Calculated properties

trigonal V2CuAl in P3m1 by r²SCAN → DOS within ~0.2 eV of E_F 0.929 states/eV per atom, mean Fermi velocity ⟨v_F⟩ 2.507 10⁵ m/s
GeTi2O6 in C222 by r²SCAN (remark: doubtful) → CBM effective mass 1.54 m0